* BaMgBi2O5 (Immm): MACE-MPA-0 (machine-learned potential) Γ-point frequency of the computational cell's topmost phonon branch 670.8 1/cm
* Pb6Sn2TeS3Se4 (Cm): SevenNet-0 (machine-learned potential) Γ-point frequency of the computational cell's topmost phonon branch 199.4 1/cm, E_mix (ref. Pb3SnS2Se2 and Pb3SnTe2Se2, both R-3m) 2.919 meV atom⁻¹
* In6AlGaAs6P2 (I4/mmm): PET-OMat-S (machine-learned potential) Γ-point frequency of the computational cell's topmost phonon branch 287.8 1/cm, E_mix (ref. In3GaAs3P and In3AlAs3P, both P4/mmm) 0.801 meV atom⁻¹
* CdSn5S6 (C2/m): SevenNet-l3i5 (machine-learned potential) Γ-point frequency of the computational cell's topmost phonon branch 230.4 1/cm
* Cs2ThI4Br2 (I4/mmm): PET-OMat-S (machine-learned potential) Γ-point frequency of the computational cell's topmost phonon branch 188.0 1/cm
* U4ReOsAl6 (P-3m1): SevenNet-0 (machine-learned potential) Γ-point frequency of the computational cell's topmost phonon branch 405.8 1/cm
* titanium orthosilicate (TiSiO4) (I41md): rigid-ion Morse (force field) Γ-point frequency of the computational cell's topmost phonon branch 982.6 1/cm
* KAg3ZrS4 (P-43m): GGA-PBEsol Γ-point frequency of the computational cell's topmost phonon branch 396.8 1/cm, ν_H 0.406, polycrystalline longitudinal sound velocity 3.465 km/s, polycrystalline transverse sound velocity 1.375 km/s, Debye temperature Θ_D from the average sound velocity 156.4 K
* BaMg2PNO8 (P3): MACE-MPA-0+D3(BJ) (machine-learned potential) Γ-point frequency of the computational cell's topmost phonon branch 1089 1/cm
* InGaS2 (I4/mcm): MACE-MPA-0 (machine-learned potential) Γ-point frequency of the computational cell's topmost phonon branch 348.6 1/cm
* TaTi4Nb4 (Fmm2): PET-MAD-S 1.6 (machine-learned potential) Γ-point frequency of the computational cell's topmost phonon branch 219.1 1/cm, E_mix (ref. Ta5Nb4 and Ti5Nb4, both Fmmm) 6.902 meV atom⁻¹
* Pb6Sn4S6TeSe3 (Cm): PET-MAD-S 1.6 (machine-learned potential) Γ-point frequency of the computational cell's topmost phonon branch 239.9 1/cm, E_mix (ref. Pb3Sn2S3Se2 and Pb3Sn2S3Te2, both R3m) 3.071 meV atom⁻¹